DFT results

When Al1 N2 Sc1 in P3m1 (at 7.5 GPa) is calculated with GGA-PBEsol, the calculated band gap is 3.26 eV.
We ran r²SCAN on Cd2 Pb1 Se1 Te2 in Cm and found that its calculated band gap is 1.60 eV.
We ran PBEsol0+SOC on Hg2 Pb1 S4 Zn1 in I-42m (constrained to the CdHg$_{2}$ZnS$_{4}$ lattice) and found that its calculated band gap is 2.07 eV.
When In1 Mo2 O8 Rb1 in P-3m1 is calculated with HSE, the calculated band gap is 5.85 eV.
We ran mBEEF on Ag1 Ga2 K1 S4 in I-42m and found that its calculated band gap is 1.51 eV.
When Ag1 F6 K1 in R-3m (at 3 GPa) is calculated with DD-RSH-CAM, the calculated band gap is 5.94 eV.
When Mn2 Se4 Si1 in Cmmm is calculated with HSE (remark: doubtful), the calculated band gap is 0.82 eV.
We ran HSEsol+SOC on Al1 As3 Ga3 P1 in Pmm2 and found that its calculated band gap is 1.72 eV.
When Cu3TaS2Te2 in Cmm2 is calculated with HSE, the calculated band gap is 1.95 eV.
When C1 N2 Ta1 W2 in C2 (at 5 GPa) is calculated with GGA-PBEsol, the calculated band gap is 0.00 eV.
When In2 Rh1 Sc3 in P4/mmm is calculated with PBEsol+SOC, the calculated band gap is 0.00 eV.
We ran HSE on Al1 Au1 Hf1 in Amm2 and found that its calculated band gap is 0.00 eV.
When Ca4 F4 Se1 Te1 in Cmmm is calculated with HSE, the calculated band gap is 2.94 eV.
When N2 Zr3 in R-3m (ε_[1-100] = +1.2%, uniaxial) is calculated with HSEsol, the calculated band gap is 0.00 eV.
When La1 Mn1 O6 Sb1 in P312 (-3% (10-10) biaxial strain, out-of-plane dimension fixed) is calculated with HSE, the calculated band gap is 4.32 eV.
When SnGe6C in Cm is calculated with r²SCAN, the calculated band gap is 0.00 eV.